DFT results

Compound & Symmetry & System & Method & Remark & Result \\
\hline
Ba$_3$Au$_2$ & P4/mbm, no. 127 & - & DFT-r2SCAN & - & net spin moment 0.00 μB/atom \\
PtSe$_4$SiTl$_2$ & I4/mcm & - & DFT-HSE06 & - & calculated VBM–CBM gap 0.65 eV \\
niobium pentoxide & I4$_1$/amd, no. 141 & - & r2SCAN with independent particles and HSE06's gap & - & ion-clamped dielectric constant within the independent-particle approximation (IPA) 5.15; ν$_d$ 16.1; spread of the absorption onset energy E$_{onset}$ between polarisations 0.51 eV; photovoltaic efficiency limit for an absorber thickness of 500 nm 0.2 %; linear absorption coefficient at a wavelength of 589 nm 0.00 per μm \\
YHf2TaO8 & P2/c & - & DFT-r2SCAN & or more & hole effective mass in the heaviest direction 50 m_0 \\
NiAlSi$_2$ & P3m1, no. 156 & - & a learned potential, quasi-harmonic to first order, on a structure that the potential relaxed and DFT didn't & - & linear thermal expansion coefficient α$_c$ at 300 K calculated with a machine learning interatomic potential 7.5 ppm/K \\
Mg$_3$AgAl$_3$Si$_2$ & P$\bar{6}$2m, no. 189 & - & anisotropic Eliashberg theory in PBEsol & - & superconducting transition temperature from anisotropic Eliashberg theory 0.3 K \\
Pb2ThS4 & I-42d & - & r2SCAN+rVV10 & - & mass per unit volume 7.74 g cm⁻³; signed distance to the hull of all other phases (positive above) 65 meV per atom; cohesive energy (E$_{coh}$) 4.87 eV atom⁻¹ \\
YNiPt$_4$ & P$\bar{6}$m2, no. 187 & - & DFT-r2SCAN & - & mass per unit volume 14.91 g cm⁻³; signed distance to the hull of all other phases (positive above) 82 meV per atom; cohesive energy (E$_{coh}$) 5.92 eV atom⁻¹; DOS(E$_F$) 0.70 per eV per atom \\
Li$_3$Sc(BO$_3$)$_2$ & P1, no. 1 & - & DFT-HSE06 & - & ε$_s$ 10.9 \\
CaSb$_2$Se$_2$S$_2$ & R$\bar{3}$m, no. 166 & start: r²SCAN & G₀W₀@r2SCAN & - & minimum direct gap from r²SCAN-based G₀W₀ 1.16 eV; energy difference between the lowest direct and fundamental quasiparticle gaps (G₀W₀, r²SCAN starting point) 0.00 eV \\
LiSb$_3$O$_7$ & Pc, no. 7 & - & a learned potential, on a structure that the potential relaxed and DFT didn't & - & V$_{MLIP}$ (MLIP-relaxed geometry, not DFT-relaxed) 11.40 Å^3/atom; MLFF formation energy E$_{form}$ of the MLFF-optimised structure without DFT re-optimisation -1.737 eV atom⁻¹; MLP-predicted formation energy with respect to competing phases for a structure relaxed by the MLP only, without DFT 24 meV per atom \\
BaGa & Pm$\bar{3}$m, no. 221 & - & DFT-r2SCAN & - & E$_f$ -0.36 eV atom⁻¹ \\
Ti$_4$O$_2$N$_3$F$_3$ & P1, no. 1 & - & r2SCAN+D4 & - & V/N 10.0 Å^3/atom \\
LiInSi2O6 & C2/c & - & r2SCAN+rVV10 & - & net spin moment 0.00 μB/atom \\
RbFeSe2 & C2/c & - & r2SCAN+rVV10 & - & average electron effective mass 4.55 m_0 \\
Sm$_3$BiO$_7$ & Amm2, no. 38 & - & DFT-r2SCAN & without LO-TO splitting & highest optical phonon frequency at Γ 730 1/cm \\